Simulation summary

We ran r2SCAN+rVV10 on monoclinic K₂NdPmTe₄ (space group P2/m, monoclinic) and found that its electron occupation of the 5p subshell per tellurium atom is 4.8 and its barycentre of the filled part of the Te 5p band referenced to the valence band edge E_v is -1.56 eV.
We ran DFT-r2SCAN on tetragonal SrNiSiN (space group P4/nmm, tetragonal) and found that its bulk modulus B is 111 GPa.